Calculated properties

Crystal & Symmetry & Case & Method & Remark & Result & measured \\
\hline
Mg$_4$HfTiO$_8$ & C2/m, #12 & - & DFT-PBEsol & doubtful & hole effective mass (harmonic mean over directions) 1.827 mₑ & - \\
Ba2Sr2MoRuO8 & Amm2, orthorhombic & biaxial ε∥ = +2%, (001) plane & SevenNet-l3i5 (machine-learned potential) & - & ΔE vs. the undeformed cell 7.786 meV per atom; avg. in-plane stress (+ = tension) 3.809 GPa & - \\
TlGaSeTe & P-3m1 & - & DFT (LDA) & - & calculated band-gap energy 0.0 eV & - \\
TaVO$_5$ & P2$_1$/m, #11 & biaxial ε$_∥$ = -3%, (010) plane & DFT-PBEsol & - & calculated band-gap energy 1.3 eV & - \\
Cr$_2$Se$_2$Te & R3m, #160 & lattice parameters set to V$_2$Se$_2$Te values & rev-vdW-DF2 & - & net spin moment 1.2 μB/atom & - \\
KFeZn$_3$F$_9$ & P$\bar{6}$c2, #188 & - & PBE+U & - & highest spin magnetic moment among all atomic sites 3.790 μB & - \\
Cs2LiBiBr6 & Fm-3m & +1% uniaxial strain along [111] & PBE+D3 & doubtful & hole effective mass (harmonic mean over directions) 1.175 mₑ & - \\
rutile GeO$_2$ & - & biaxial ε$_∥$ = +3%, (001) plane & DFT-r2SCAN & - & calculated band-gap energy 2.1 eV & unstrained GeO2 (rutile, P42/mnm): band gap 4.68 eV \\